Computed values

| Formula | Case | Functional | Remark | Quadrupole coupling C_Q of ¹⁷O [MHz] | Field-gradient asymmetry η |
|---|---|---|---|---|---|
| InGaZnO₄ (amorphous, low density, 4.75 g/cm³) | O atom (neighbours Ga at 1.80 Å (which has 4 O), Zn at 1.90 Å (4 O), Zn at 2.01 Å (4 O); 1.72 Å from the defect) at an O vacancy (charge +2; the missing O was bonded to 1 In, 1 Ga and 1 Zn; nearest metals Zn at 1.7 Å, In at 2.3 Å, Ga at 2.3 Å, Ga at 3.3 Å and Zn at 3.5 Å) | HSE06 on r²SCAN geometries | such values missed their lab check; a learned potential made the glass | 5.68 | 0.69 |